{"compound": "TiMoReSe₆", "space_group": "Cm", "method": "r2SCAN+rVV10", "shortest distance from Re to its first shell of neighbours [Å]": 2.506, "longest distance from Re to its first shell of neighbours [Å]": 2.526}
{"compound": "U3ReO12", "space_group": "Im-3m", "method": "DFT (PBEsol)", "remark": "doubtful", "shortest distance from Re to its first shell of neighbours [Å]": 1.895, "longest distance from Re to its first shell of neighbours [Å]": 1.895}